With HSE06, we obtain for monoclinic Cd₂Hg₂ZnSTe₄ (No. 8) (remark: doubtful: it includes the strain energy of another functional's geometry) an energy of mixing from Cd4ZnSTe4 and Hg4ZnSTe4 in the Cm structure of 5.323 meV/atom.